Simulation summary

| Compound | Symmetry | System | Functional | Remark | Result |
|---|---|---|---|---|---|
| tungsten carbide | P6̄m2, #187 | freestanding 1.28-nm-thick (0001)-oriented thin film, 9 atomic layers, W-terminated on both sides, ordered N adlayer of 6.8 atoms/nm² on the top surface | r2SCAN | - | relaxed interlayer spacing d_1,2 (layers numbered from the top) 1.430 Å; relaxed interlayer spacing d_2,3 (layers numbered from the top) 1.410 Å; relaxed interlayer spacing d_3,4 (layers numbered from the top) 1.428 Å |
| Pt2Si | I4/mmm | free-standing 0.61 nm thick (112) film, 3 atomic layers | r2SCAN | - | relaxed interlayer spacing d_1,2 (layers numbered from the top) 1.959 Å; relaxed interlayer spacing d_2,3 (layers numbered from the top) 1.959 Å |
| Ti | P63/mmc | free-standing 0.7 nm thick (0001) film, 3 atomic layers | r2SCAN | magnetic here, unlike the bulk, perhaps spuriously | relaxed interlayer spacing d_1,2 (layers numbered from the top) 2.271 Å; relaxed interlayer spacing d_2,3 (layers numbered from the top) 2.271 Å |
| cobalt monosilicide | P2₁3, #198 | freestanding 1.1-nm-thick (100)-oriented thin film, 20-atomic-layer slab, both surfaces Co/Si-terminated and cut 0.87 Å above the next Co/Si layer, ordered Cl adlayer on the top surface at 5.2 atoms/nm² | r2SCAN | magnetic here, unlike the bulk, perhaps spuriously | optimized spacing between atomic layers 1 and 2 counted from the top surface (negative since the layers have crossed) -0.109 Å; relaxed interlayer spacing d_2,3 (layers numbered from the top) 0.768 Å; relaxed interlayer spacing d_3,4 (layers numbered from the top) 0.212 Å |
| Al3Zr | I4/mmm | free-standing 1.22 nm thick (101) film, D023 structure, 25 atomic layers, both faces Al-terminated and cut 0.49 Å above the next Al layer | r2SCAN | - | relaxed interlayer spacing d_1,2 (layers numbered from the top) 0.577 Å; relaxed interlayer spacing d_2,3 (layers numbered from the top) 0.486 Å; relaxed interlayer spacing d_3,4 (layers numbered from the top) 0.333 Å |
| titanium trialuminide | I4/mmm, #139 | freestanding 1.37-nm-thick (112)-oriented thin film, D0₂₂ (tI8) structure, thickness 6 atomic layers | r2SCAN | magnetic here, unlike the bulk, perhaps spuriously | relaxed interlayer spacing d_1,2 (layers numbered from the top) 2.275 Å; relaxed interlayer spacing d_2,3 (layers numbered from the top) 2.291 Å; relaxed interlayer spacing d_3,4 (layers numbered from the top) 2.281 Å |
| Al₃Pd₂ | P3̄m1, #164 | freestanding 1.17-nm-thick (101̄0)-oriented thin film, 10-layer slab, Al-terminated on both sides | r2SCAN | - | relaxed interlayer spacing d_1,2 (layers numbered from the top) 1.167 Å; relaxed interlayer spacing d_2,3 (layers numbered from the top) 1.220 Å; relaxed interlayer spacing d_3,4 (layers numbered from the top) 1.156 Å |
| Cu | Fm-3m | free-standing 1.14 nm thick (110) film, 9 atomic layers, with 5.5 H atoms/nm² adsorbed in an ordered layer on the top face | r2SCAN | - | relaxed interlayer spacing d_1,2 (layers numbered from the top) 1.226 Å; relaxed interlayer spacing d_2,3 (layers numbered from the top) 1.278 Å; relaxed interlayer spacing d_3,4 (layers numbered from the top) 1.273 Å |